Within r²SCAN, of the electrons alone, at long wavelengths, Th2Si(P2O7)3 in P21 is found to have an optical refractive index of 1.649 and an optical birefringence of 0.030.
Rb<sub>2</sub>O in Pnma was studied in an optimally tuned hybrid (PBE-based, with a spin-orbit correction), where its computed E<sub>g</sub>^dir − E<sub>g</sub> (optimally tuned hybrid) equals 0.00 eV.